DFT results

| Compound | System | Theory | Remark | Result |
|---|---|---|---|---|
| a shorted capacitor of tetragonal (P4mm) PbTiO3 (001) between Pd(001) electrodes | 16 cation planes thick, ending in TiO2 below and PbO above, fcc Pd strained to fit the film, abrupt single-domain model, polarized away from the top interface | r²SCAN+rVV10 | not checked against measurements | out-of-plane strain ε<sub>33</sub> at the film's midplane (reference: bulk at the same in-plane lattice) -3.8 %; average out-of-plane polar cation–anion displacement in the bulk 0.41 angstrom |
| wurtzite ZnO(0001) film sandwiched between two Al(111) electrodes under short-circuit boundary conditions | 8 cation planes thick, fcc Al strained to fit the film, single domain | r²SCAN+rVV10 | not checked against measurements; an electrode reconstructed; an interface reacted | out-of-plane strain ε<sub>33</sub> at the film's midplane (reference: bulk at the same in-plane lattice) 0.0 % |